First-principles data

| formula | space group | method | remark | alloy formation enthalpy from the I4/mmm parent compounds Nb₂Au₃ and Ta₂Au₃ [meV atom⁻¹] |
|---|---|---|---|---|
| TaNbAu₃ | No. 63 | LDA | doubtful: it includes the strain energy of another functional's geometry | -3.603 |